formula; symmetry; case; theory; substitution energy [eV]
Zr8C5N3; R-3m, No. 166; boron replacing carbon (site 2 of 3), site fraction 1/10; HSE06; 1.0
double perovskite BiLuSr2O6; -; hafnium replacing lutetium, site fraction 1/4; r²SCAN+D3(BJ); -0.4